* reaction 2 NH* → NH2* + N* on N/Ti-terminated TiN(100): rev-vdW-DF2 (remark: not checked against measurements) reaction energy for separately adsorbed reactants and products 0.26 eV
* gas-phase reaction Sn(SiH3)Cl3 → SnCl3 + SiH3: a collision-limit estimate on CCSD(T)//PBE0-D3(BJ) (remark: not checked against measurements) log10 k∞ (s⁻¹), upper bound, 200 °C -11.4, log10 k∞ (s⁻¹), upper bound, 300 °C -6.2, log10 k∞ (s⁻¹), upper bound, 400 °C -2.6
* single vacancy at the (331) surface of face-centered cubic copper, without surface reconstruction: PBEsol + transition-state theory with r²SCAN vibrations (remark: the same calculation in r2SCAN missed its lab check on pure metals' adatoms) log10 of the defect diffusion coefficient in cm²/s at 300 °C perpendicular to [1̄10] -11.4, log10 of the surface diffusivity δD_s perpendicular to [1̄10] in cm³/s at 100 °C -29.9, log10 of the surface diffusivity δD_s perpendicular to [1̄10] in cm³/s at 300 °C -22.1, log10 of the surface diffusivity δD_s perpendicular to [1̄10] in cm³/s at 400 °C -19.9
* (0001) face of 4H-SiC with a single OH on every outermost silicon, reaction O-H* + MoF6 → O-MoF5* + HF, 0.98 nm² supercell: r²SCAN+rVV10 (remark: on the hexagonally stacked one of this polytype's two terraces) d_Mo-O (new bond, product state) 1.84 Å